Calculated properties

Formula  Space group  Theory  Result
Mg3Y3Ir2Zn intermetallic  P31m  vdW-DF-cx  density of states N(E) averaged over approximately E_F ± 0.4 eV 0.634 states/eV per atom
Ba4Ca3MgGe4  Pm  r²SCAN  hole effective mass (harmonic mean over directions) 1.528 mₑ; energy relative to the composition-weighted average of BaCaGe and BaMgGe in their Pnma forms 6.883 meV/atom